{"formula": "Sc₃NiSi₃", "sg": "C2/m", "xc": "DFT-r2SCAN", "density [g/cm³]": 3.95, "energy above competing phases [meV/atom]": -1, "cohesive energy [eV/atom]": 5.28, "states at Fermi level [per eV per atom]": 0.47}
{"formula": "BaMg₂F₆", "sg": "P4/mmm", "xc": "DFT-r2SCAN", "density [g/cm³]": 3.84, "energy above competing phases [meV/atom]": 44, "cohesive energy [eV/atom]": 5.11}
{"formula": "Mn3Co4Al", "sg": "Im-3m", "xc": "DFT-r2SCAN", "density [g/cm³]": 7.79, "energy above competing phases [meV/atom]": 41, "cohesive energy [eV/atom]": 4.26, "states at Fermi level [per eV per atom]": 0.51}
{"formula": "Ti₂VO₄", "sg": "C222₁", "xc": "r²SCAN+U", "density [g/cm³]": 4.44, "energy above competing phases [meV/atom]": 53}
{"formula": "C15 NaPt2", "sg": "Fd-3m", "xc": "DFT-r2SCAN", "density [g/cm³]": 12.99, "energy above competing phases [meV/atom]": -200, "cohesive energy [eV/atom]": 4.58, "states at Fermi level [per eV per atom]": 0.35}
{"formula": "Y₃SiTe₂", "sg": "Immm", "xc": "r²SCAN+rVV10", "density [g/cm³]": 5.48, "energy above competing phases [meV/atom]": 20, "cohesive energy [eV/atom]": 5.25, "states at Fermi level [per eV per atom]": 0.33}
{"formula": "Ba₂V₃O₈(OH)", "sg": "P2₁/m", "xc": "r²SCAN+U", "density [g/cm³]": 4.63, "energy above competing phases [meV/atom]": -30}
{"formula": "Zn₃In₂O₆", "sg": "P1", "xc": "DFT-r2SCAN", "density [g/cm³]": 6.26, "energy above competing phases [meV/atom]": 42, "cohesive energy [eV/atom]": 4.08}